Calculated properties

amorphous HfO₂ with 6.7 OH groups/nm², surface O atom (bonded to Hf, and to W of the adsorbate; 0.9 Å below the adsorbate-free surface's top heavy atom) beside intact adsorbed WF6, surface coverage 0.84 nm⁻² | r²SCAN+rVV10 (remark: one small patch, and a learned potential made the glass; partly dissociated, with a bond stretched by over 18%; a bond of the surface opens) | bond length O-Hf: 2.26 Å | bond length O-W (to the adsorbate): 1.76 Å